Computed values

crystal  space group  system  functional  remark  result
breaking of the Si-O bond in a cluster model of SiO$_{2}$, SiF$_{3}$-OSiF$_{3}$, on reaction with HF in the aqueous phase  -  plus 3 explicit H2O, etchant conc. 1 M, proceeding associatively  PBE0-D3(BJ)/SMD//B3LYP-D4  this method missed its lab check  Gibbs energy of the reactant complex relative to the separated reactants (25 °C) 29.0 kJ/mol; Gibbs energy of the first transition state relative to the separated reactants (Si-F forms and 2 H transfers, 25 °C) 30.9 kJ/mol; Gibbs energy of the first intermediate relative to the separated reactants (adduct, 25 °C) -11.6 kJ/mol; Gibbs energy of the second transition state relative to the separated reactants (Si-O forms, 25 °C) 4.9 kJ/mol; Gibbs energy of the second intermediate relative to the separated reactants (adduct, 25 °C) 5.2 kJ/mol; Gibbs energy of the product complex relative to the separated reactants (25 °C) 5.3 kJ/mol
bare (110) face of tungsten  -  reaction BuCCH → C6H9* + H* (by C-H scission; BuCCH = 1-hexyne), surface cell area 1.13 nm²  r2SCAN+rVV10  -  C-H distance at the transition state (a bond that the reaction breaks) 1.65 Å; lower bound on the transition state's imaginary frequency 1096 cm-1; zero-point correction to the transition-state energy (relative to the separated reactants) -0.17 eV
In-Ga-Zn oxide (amorphous, 1:3:6 metal atomic ratio)  -  O atom (neighbours Zn at 1.88 Å (which has 4 O), Zn at 1.91 Å (4 O), In at 2.13 Å (5 O); 2.81 Å from the defect) at an O vacancy (charge +1; the missing O was bonded to 1 Ga and 3 Zn; nearest metals Zn at 1.8 Å, Zn at 2.1 Å, Zn at 2.3 Å, Ga at 2.7 Å and Zn at 2.9 Å)  LAK on r2SCAN geometries  not checked against measurements; a learned potential made the glass; this form is never the stable one in HSE06  isotropic ¹⁷O hyperfine coupling -53.4 MHz; principal ¹⁷O hyperfine value (smallest in size) -44.1 MHz; principal ¹⁷O hyperfine value (middle in size) -44.2 MHz; principal ¹⁷O hyperfine value (largest in size) -71.8 MHz
decomposition step of surface-bound cyclic C(CHCH)CHCHCHCH to cyclic C(CHC)CHCHCHCH plus adsorbed H on Rh(111)  -  -  harmonic transition-state theory on optB88-vdW//rev-vdW-DF2  the same calculation in rev-vdW-DF2 missed its lab check on barriers  log10 of the forward rate constant in s⁻¹ (200 °C) 7.8; log10 of the forward rate constant in s⁻¹ (300 °C) 8.8; log10 of the forward rate constant in s⁻¹ (400 °C) 9.4; log10 of the backward rate constant in s⁻¹ (300 °C, per site at unit coverages) 8.2
aluminum nitride  #186  glide on (10-10) with slip vector 1/3[-12-10], interlayer distance across the slip plane: 1.79 Å  PBEsol on r2SCAN geometries  not checked against measurements  unstable stacking fault energy (relaxed only along the normal) 2468 mJ/m²
product complex for the gas-phase ligand-exchange reaction WCl$_{5}$ + AlH$_{3}$ → WHCl$_{4}$ + AlH$_{2}$Cl  -  multiplicity: doublet  ωB97X-V  -  W-Cl distance (bond that the reaction breaks) 4.30 Å; W-Cl Mayer bond order (bond that the reaction breaks) 0.00; Al-H distance (bond that the reaction breaks) 2.67 Å; Al-H Mayer bond order (bond that the reaction breaks) 0.03; W-H distance (bond that the reaction forms) 1.68 Å; W-H Mayer bond order (bond that the reaction forms) 0.90
a 3-atom Sn cluster on bare tetragonal W2N(001), of the β-Mo2N type  -  lowest form found, unreacted with the surface  DFT (PBEsol)  the same calculation in r2SCAN+rVV10 missed its lab check; the surface is metastable, as it has a lower form  binding energy per atom against isolated adatoms (positive if bound) -0.33 eV; energy to detach one atom as an isolated adatom 0.05 eV
gas-phase reaction WCp2H2 + HF → WCpH2F + CpH  -  -  ωB97M-V//PBE0-D3(BJ)  not checked against measurements; the barrier from the reactants' complex may be much higher  activation enthalpy at 298 K (one step, from separated reactants) 157.1 kJ/mol; Gibbs energy of activation at 298 K and 1 bar (one step, from separated reactants) 197 kJ/mol; Gibbs energy of activation at 500 K and 1 bar (one step, from separated reactants) 225 kJ/mol; Gibbs energy of activation at 700 K and 1 bar (one step, from separated reactants) 253 kJ/mol
amorphous HfO$_{2}$ with 6.7 OH/nm²  -  reaction OH* + PhPO3H2 → C6H6O3P* + H2O (with further changes of bonds; PhPO3H2 = phenylphosphonic acid), surface cell area 1.19 nm²  optB88-vdW//r2SCAN+rVV10  r2SCAN+rVV10 missed its lab check on barriers; one patch of a glass that a learned potential made  activation barrier (from the adsorbed state) 0.12 eV; transition-state energy (relative to the separated reactants) -1.95 eV
Th at the fcc Ir Σ9 (221)[1-10] symmetric tilt GB  -  solute swapped for an Ir atom 0.6 Å from the plane of the boundary, one per 0.89 nm² of boundary area  DFT (r2SCAN)  this method missed its lab check  segregation energy from a substitutional site in bulk Ir (negative if bound) -0.89 eV
ligand exchange reaction [Zn(C$_{3}$H$_{4}$N$_{2}$)(H$_{2}$O)$_{5}$]²⁺ + C$_{3}$H$_{4}$N$_{2}$ → [Zn(C$_{3}$H$_{4}$N$_{2}$)$_{2}$(H$_{2}$O)$_{4}$]²⁺ + H$_{2}$O in water  -  ligand, in any protonation state: pyrazole  PBE0-D3(BJ)/SMD//B3LYP-D4 with 12 explicit outer waters  the same calculation in ωB97M-V/SMD missed its lab check; the method's mean absolute error on like measurements is 2.2 log units  log10 of the binding constant at 25 °C 2.2
otherwise H-saturated Si(110)  -  reaction SiH2(g) → SiH2* (addition to dangling bonds; the Si atom bridges the two sites) at two bonded surface atoms (bare Si and bare Si), 1.25 nm² supercell  HSE06-D3(BJ)//r2SCAN+rVV10 with a ωB97M-V cluster correction  not checked against measurements; a structure isn't fully relaxed  reaction energy (from the separated reactants to the product) -3.14 eV
an extra Y atom in amorphous TiN  -  relaxed from the largest voids, mean over sites  DFT (r2SCAN)  a learned potential made the glass  Bader charge of Y (at rest) 1.76 e; Bader volume of Y (at rest) 13.8 Å³; magnetic moment of Y (at rest) 0.0 μB; distance from Y to its nearest atom (at rest) 2.18 Å
GeSe$_{2}$ (amorphous)  -  reaction Se-Se + HF → Se-F + H-Se of one molecule with one Se-Se bond, at one 2.31 Å bond picked as typical, with the attacked Se bonded to 1 Se and 1 Ge, and the leaving Se to 1 Se and 1 Ge at an angle of 100° to the bond  r2SCAN on r2SCAN+rVV10 geometries  the same calculation in r2SCAN+rVV10 missed its lab check on reaction energies; a learned potential made the glass; the attacked bond doesn't fully break  reaction energy (from the free gas and the empty glass, negative if favourable) 1.84 eV
GaAs  F-43m  Ge on As's site at the extrinsic stacking fault on (111), charge -1, relative to its site in the bulk on the polar fault's lower-energy side  PBEsol on rescaled r2SCAN geometries (VASP)  not checked against measurements; uncertain by about 0.005 eV from the potential step across the fault  site energy (1.2 Å from the fault's middle towards the cation face, in cubic stacking) 0.012 eV; site energy (2.0 Å from the fault's middle towards the anion face, in hexagonal stacking) 0.017 eV; site energy (5.3 Å from the fault's middle towards the anion face, in cubic stacking) 0.009 eV
gas-phase ion-pair dissociation e⁻ + HfH$_{3}$Cl → HfH$_{2}$Cl⁺ + H⁻ + e⁻  -  -  PBE0-D3(BJ)//ωB97X-D3(BJ)  not checked against measurements  thermochemical threshold energy at 0 K 10.03 eV